Simulation summary

formula; symmetry; theory; remark; heat of formation [eV/atom]
Zr3NbCo8; #160; r2SCAN+rVV10; -; -0.11
ZrPtSi2; #63; MS-B86bl; doubtful: it includes the strain energy of another functional's geometry; -0.85
Mg4Sn3; #71; r²SCAN; -; -0.09
V10CuAu; C2/m; HSE; -; -0.01
Ra2LuSbO6; #225; SOGGA; doubtful: it includes the strain energy of another functional's geometry; -2.69
Ag6NiRh2Au3; Cmmm; DFT-LDA; doubtful: it includes the strain energy of another functional's geometry; 0.20
Pt5S4Se6; P3m1; DFT-LDA; doubtful: it relaxed to a cell whose proportions differ from the given one's by over 8%; -0.46
Nb2Co3Zn2; R-3m; r2SCAN+rVV10; doubtful: it includes the strain energy of another functional's geometry; -0.07
Ir2NiCu2Al5; #38; MACE-MPA-0 (machine-learned potential); -; -0.58
Ti2WAl9; #69; OFR2; doubtful: it includes the strain energy of another functional's geometry; -0.35
Hf2TaMoGe2; Pmc21; WC; doubtful: it includes the strain energy of another functional's geometry; -0.63
LaRhGa; #189; PET-MAD-S 1.6 (machine-learned potential); -; -0.86